Computed values

## InCuPdTi(110) slab (F-43m), 4.4 Å thick
LDA results
remark: doubtful: it includes the strain energy of another functional's geometry
surface energy: 1.79 J/m^2

## BiIn5(10-10) slab (R32), 9.9 Å thick
HSE12s results
remark: doubtful: it includes the strain energy of another functional's geometry
surface energy: 0.31 J/m^2

## Sn2Ru(100) slab (I4/mcm), 6.4 Å thick
HSE06 results
remark: doubtful: it includes the strain energy of another functional's geometry
surface energy: 0.95 J/m^2

## InAuSc(10-10) slab (P-62m), 4.4 Å thick
PBEsol results
surface energy: 1.32 J/m^2

## Sc4ZrAg5 (P4/mmm), (101) surface, 9.9 Å film
HSE06 results
remark: doubtful: it includes the strain energy of another functional's geometry
surface energy: 1.45 J/m^2

## InAg2Sr2(100) slab (C2/c), 15.4 Å thick
r2SCAN results
surface energy: 0.60 J/m^2

## Pt3Ti(100) slab (I4/mmm), 5.8 Å thick
PET-OMAD-S (machine-learned potential) results
surface energy: 2.42 J/m^2

## WPt3 (P63/mmc), (10-10) surface, 9.5 Å film
PBEsol results
surface energy: 2.05 J/m^2

## MoW2Ta(110) slab (F-43m), 11.2 Å thick
r2SCAN results
surface energy: 3.27 J/m^2

## Co3Ni2 (R-3m), (10-11) surface, 8.5 Å film
N12 results
remark: doubtful: it includes the strain energy of another functional's geometry
surface energy: 2.65 J/m^2

## AlB3As4 (R3m), (11-20) surface, 8.7 Å film
PBEsol results
surface energy: 0.95 J/m^2

## SnIn4Te5(100) slab (I4/mmm), 4.4 Å thick
HSE06 results
remark: doubtful: it includes the strain energy of another functional's geometry
surface energy: 0.10 J/m^2

## Al3InP2Sb2(11-20) slab (R3m), 6.3 Å thick
vdW-DF2 results
remark: doubtful: it includes the strain energy of another functional's geometry
surface energy: 0.57 J/m^2

## UOs2 (P63/mmc), (10-10) surface, 14.0 Å film
r²SCAN+rVV10 results
surface energy: 3.04 J/m^2

## Cu2LaMg(10-10) slab (P63/mmc), 11.9 Å thick
PBEsol results
surface energy: 1.34 J/m^2

## HfSc4N5(010) slab (Immm), 6.7 Å thick
HSE06 results
remark: doubtful: it includes the strain energy of another functional's geometry
surface energy: 1.48 J/m^2

## GaFe5Ti4(110) slab (P4/mmm), 8.2 Å thick
r2SCAN results
remark: doubtful
surface energy: 2.00 J/m^2

## Al5GaLa2(010) slab (Amm2), 16.5 Å thick
r²SCAN+SOC results
remark: doubtful: it includes the strain energy of another functional's geometry
surface energy: 1.21 J/m^2

## Al5Ti4(110) slab (I4/mmm), 18.3 Å thick
OFR2 results
remark: doubtful: it includes the strain energy of another functional's geometry
surface energy: 1.94 J/m^2

## ZrSc2O(11-20) slab (P63/mmc), 4.7 Å thick
MACE-MPA-0 (machine-learned potential) results
surface energy: 1.37 J/m^2

## Ti4SiBi2(101) slab (I4/mcm), 8.9 Å thick
optB88-vdW results
remark: doubtful: it includes the strain energy of another functional's geometry
surface energy: 1.56 J/m^2

## AgBi3O4Br2 (Amm2), (110) surface, 5.9 Å film
PBEsol results
surface energy: 0.57 J/m^2

## Cu5Ni4(110) slab (I4/mmm), 10.5 Å thick
PBEsol results
surface energy: 2.54 J/m^2

## GaRuZrSc(110) slab (P4mm), 9.2 Å thick
PET-OMAD-S (machine-learned potential) results
surface energy: 1.66 J/m^2

## Ba2Si(001) slab (Pnma), 14.9 Å thick
WC results
remark: doubtful: it includes the strain energy of another functional's geometry
surface energy: 0.45 J/m^2

## Co2ZrAs2(100) slab (P4/nmm), 4.0 Å thick
MACE-MPA-0 (machine-learned potential) results
surface energy: 0.99 J/m^2

## Li2CaAg2As2 (R-3m), (10-11) surface, 7.5 Å film
r²SCAN+SOC results
remark: doubtful: it includes the strain energy of another functional's geometry
surface energy: 0.84 J/m^2

## TiGa2F8 (C2/m), (010) surface, 6.9 Å film
r²SCAN+SOC results
remark: doubtful: it includes the strain energy of another functional's geometry
surface energy: 0.27 J/m^2

## AlAuV4C2(11-20) slab (P-6m2), 4.3 Å thick
PBEsol results
surface energy: 2.83 J/m^2

## Zr4C2TeSe(11-20) slab (P-6m2), 3.5 Å thick
LDA results
remark: doubtful: it includes the strain energy of another functional's geometry
surface energy: 1.64 J/m^2

## Al4NiLa2Ge2(101) slab (I4/mmm), 4.1 Å thick
HSE06 results
remark: doubtful: it includes the strain energy of another functional's geometry
surface energy: 1.31 J/m^2

## GaBiO3(001) slab (Pcca), 19.8 Å thick
r2SCAN results
surface energy: 1.42 J/m^2